orthorhombic F7KTe (Fmm2) by r²SCAN -> heat of formation -2.3 eV per atom